Simulation summary

At the RPBE level, the Pd5La2Ge2(001) surface (space group P4/mmm) shows a ΔE_H (RPBE) of -0.343 eV, a *CO adsorption energy ΔE from RPBE of -0.80 eV and a relative adsorption energy Ead(H) − Ead(CO) at the RPBE level of 0.46 eV.